Crystal; Symmetry; Functional; Inelastic lifetime τ of 2 eV electrons in the G0W0 approximation [fs]; Electron inelastic mean free path λ at 2 eV in the G0W0 approximation [nm]; Electron inelastic mean free path λ at 5 eV in the G0W0 approximation [nm]; Quasihole lifetime at 2 eV from one-shot GW [fs]; hot-hole inelastic mean free path λh at 2 eV from one-shot GW [nm]
Ag3Au2In; C2/m; G₀W₀@r²SCAN; 16.2; 17.5; 4.2; 16.3; 16.5